cadmium(II) telluride (space group F-43m, no. 216), Na on Cd's site at the Te core of the Frank partial of interstitial type, 1/3⟨111⟩ partial dislocation, line along ⟨110⟩, fault in the (111) plane, core configuration of lowest energy found, periodic images of the defect 18.5 Å apart along the line | r2SCAN | distance between sodium and its closest atom in the bulk, charge -1 2.95 Å | Lowdin charge of Na, bulk defect in charge state -1 0.60 e